{"compound": "In3Sc2AlN6", "space_group": "P31m", "method": "LDA", "remark": "doubtful", "hole eff. mass (directional harmonic avg.) [m_e]": 0.639}
{"compound": "LiAlW2O8", "space_group": "P2", "method": "PBE", "remark": "doubtful", "hole eff. mass (directional harmonic avg.) [m_e]": 3.304}
{"compound": "AuBiCl4", "space_group": "C2/m", "method": "PBE+D4", "remark": "doubtful", "hole eff. mass (directional harmonic avg.) [m_e]": 1.787}
{"compound": "Pb2ZrTiO6", "space_group": "Pmm2", "system": "-0.5% biaxial strain in the (001) plane", "method": "PBEsol", "remark": "doubtful", "hole eff. mass (directional harmonic avg.) [m_e]": 0.509}
{"compound": "ZrTiN2Cl2", "space_group": "Pmm2", "method": "LDA", "remark": "doubtful", "hole eff. mass (directional harmonic avg.) [m_e]": 0.424}
{"compound": "PbS2O5", "space_group": "P2_1/c", "system": "+3% biaxial strain in the (001) plane, other dimensions held", "method": "PBEsol", "hole eff. mass (directional harmonic avg.) [m_e]": 1.741, "energy difference ΔE with respect to the unstrained lattice [meV atom⁻¹]": 2.307, "half-trace of the in-plane stress tensor (compression negative) [GPa]": 1.087}
{"compound": "cubic BaTiO3", "space_group": "Pm-3m", "system": "-3% biaxial strain in the (001) plane", "method": "PBEsol", "remark": "doubtful", "hole eff. mass (directional harmonic avg.) [m_e]": 1.134}
{"compound": "NaLiTaNbO6", "space_group": "R3", "system": "+1% uniaxial strain along [1-100]", "method": "PBE", "remark": "doubtful", "hole eff. mass (directional harmonic avg.) [m_e]": 3.193}
{"compound": "Ge2Sc2O5", "space_group": "P-3m1", "method": "rVV10", "hole eff. mass (directional harmonic avg.) [m_e]": 1.825}
{"compound": "InGa3Al2N6", "space_group": "P3m1", "system": "+0.75% biaxial strain in the (0001) plane", "method": "PBE+D4", "hole eff. mass (directional harmonic avg.) [m_e]": 0.692}
{"compound": "LaLuO3", "space_group": "P2_1/m", "method": "PBEsol", "remark": "doubtful", "hole eff. mass (directional harmonic avg.) [m_e]": 4.971}
{"compound": "γ-CuBr", "space_group": "F-43m", "method": "PBEsol", "hole eff. mass (directional harmonic avg.) [m_e]": 0.360, "measured": "hole mass = 1.4 m_e (weighted average)"}
{"compound": "Sc2AlN3", "space_group": "Immm", "system": "+1% biaxial strain in the (001) plane", "method": "optB88-vdW", "hole eff. mass (directional harmonic avg.) [m_e]": 0.417}
{"compound": "Ga5Al3P3As5", "space_group": "P3m1", "method": "LDA", "hole eff. mass (directional harmonic avg.) [m_e]": 0.203}
{"compound": "MgAl2ZrO6", "space_group": "R32", "method": "PBE", "hole eff. mass (directional harmonic avg.) [m_e]": 0.866}
{"compound": "Ba2LaAg5S6", "space_group": "C2/m", "system": "-1.2% biaxial strain in the (001) plane", "method": "PBEsol", "hole eff. mass (directional harmonic avg.) [m_e]": 0.735, "energy difference ΔE with respect to the unstrained lattice [meV atom⁻¹]": 2.287, "half-trace of the in-plane stress tensor (compression negative) [GPa]": -1.303}
{"compound": "BeZn3S4", "space_group": "P3m1", "system": "+1% biaxial strain in the (11-20) plane", "method": "PBEsol+D3", "hole eff. mass (directional harmonic avg.) [m_e]": 0.502}
{"compound": "InGa3N4", "space_group": "P3m1", "system": "-2% uniaxial strain along [0001]", "method": "PBE+D3(BJ)", "hole eff. mass (directional harmonic avg.) [m_e]": 0.438}
{"compound": "BiIn2GaO6", "space_group": "R3", "method": "PBEsol", "hole eff. mass (directional harmonic avg.) [m_e]": 2.656}
{"compound": "PbZrO3", "space_group": "Pnma", "system": "+1% uniaxial strain along [010]", "method": "PBEsol", "remark": "doubtful", "hole eff. mass (directional harmonic avg.) [m_e]": 0.802}
{"compound": "AlBN2", "space_group": "Pmm2", "system": "at 1 GPa", "method": "r2SCAN+D3(BJ)", "remark": "doubtful", "hole eff. mass (directional harmonic avg.) [m_e]": 1.103}
{"compound": "CaAu2O4", "space_group": "I4_1/a", "method": "r2SCAN", "remark": "doubtful", "hole eff. mass (directional harmonic avg.) [m_e]": 3.493}
{"compound": "Sc4AlGaN6", "space_group": "C2/m", "method": "LDA (VWN)", "hole eff. mass (directional harmonic avg.) [m_e]": 0.437}
{"compound": "BaAl2SnO6", "space_group": "R32", "method": "PBEsol", "remark": "doubtful: the gap is so narrow that the bands may be inverted", "hole eff. mass (directional harmonic avg.) [m_e]": 1.097}
{"compound": "Cu2InGaO4", "space_group": "C2/m", "system": "at 7.5 GPa", "method": "LDA", "remark": "doubtful", "hole eff. mass (directional harmonic avg.) [m_e]": 1.415}
{"compound": "Ba2PbTiO6", "space_group": "Fm-3m", "method": "LAK", "remark": "doubtful", "hole eff. mass (directional harmonic avg.) [m_e]": 1.280}
{"compound": "Al2GeSiO7", "space_group": "Cm", "system": "+1% biaxial strain in the (001) plane", "method": "r2SCAN", "remark": "doubtful", "hole eff. mass (directional harmonic avg.) [m_e]": 2.784}
{"compound": "CdZn3S3Se", "space_group": "P3m1", "method": "PBEsol", "hole eff. mass (directional harmonic avg.) [m_e]": 0.347, "Hill shear modulus [GPa]": 26.47, "Young's modulus (Voigt–Reuss–Hill average) [GPa]": 70.48, "elastic constant C11 [GPa]": 104.5, "elastic constant C12 [GPa]": 52.59}
{"compound": "Li6ZnO4", "space_group": "P42/nmc", "method": "PBE", "hole eff. mass (directional harmonic avg.) [m_e]": 1.808}
{"compound": "SnGeO4", "space_group": "Pnc2", "method": "PBEsol", "remark": "doubtful", "hole eff. mass (directional harmonic avg.) [m_e]": 2.051}
{"compound": "GeZrSi2O8", "space_group": "I-4m2", "method": "LDA", "hole eff. mass (directional harmonic avg.) [m_e]": 1.885}
{"compound": "calcite-type GaBO3", "system": "+1.2% biaxial strain in the (0001) plane", "method": "PBEsol", "remark": "doubtful", "hole eff. mass (directional harmonic avg.) [m_e]": 1.422}